Calculated properties

Within r²SCAN, Ca2IrPd3Ga4 intermetallic (space group P-4m2) is found to have a states at the Fermi level of 0.39 per eV per atom.
NbNiP8 (niobium nickel phosphide) (space group P-31c) was studied in r²SCAN, where its shear modulus equals 97.9 GPa, its Young's modulus equals 233 GPa, its Poisson ratio equals 0.19, its density equals 4.33 g/cm³, its hydrostatic bulk modulus equals 126 GPa and its universal anisotropy index equals 0.13.
Within r²SCAN, CoNi2Sb6 (space group P-31m) is found to have an absorption of a small sphere in water (400 to 700 nm) of 7.9 μm²/μm³ and an absorption of a small sphere in water (700 to 1350 nm) of 1.9 μm²/μm³.
C15H5NO9Ru3S (space group P-1) was studied in r²SCAN+rVV10, where its mean Bader charge (N) equals -1.17 e, its mean Bader charge (H) equals 0.05 e, its mean Bader charge (Ru) equals 0.89 e, its mean Bader charge (C) equals 0.63 e, its mean Bader charge (O) equals -1.18 e and its mean Bader charge (S) equals -0.59 e.
Sm2O2(CN2) (space group P-3m1) was studied in HSE06 (remark: 4f levels left out), where its calculated least direct gap equals 5.05 eV.
Within r²SCAN, K4LaPu3O12 (space group I4/mmm) is found to have an effective density of valence states at 300 K of 2.7e+20 per cm³, a distance to the next valence band of its spin of 0.27 eV and a distance to the valence top of the other spin of 1.40 eV.
Within r²SCAN, SrCa2MoO6 (space group P21/c) is found to have a shear modulus of 59.2 GPa, a Young's modulus of 151 GPa, a Poisson ratio of 0.27, a density of 4.38 g/cm³, a hydrostatic bulk modulus of 110 GPa and a universal anisotropy index of 0.23.
Within r²SCAN, CePdTl (space group P-62m) is found to have a plasma frequency of 2.34 eV, a rms Fermi velocity of 2.44 ×10⁵ m/s, a resistivity times mean free path of 24.7 ×10⁻¹⁶ Ω m², a lowest plasma frequency of 2.08 eV, a highest plasma frequency of 2.80 eV and a resistivity times mean free path along best axis of 17.0 ×10⁻¹⁶ Ω m².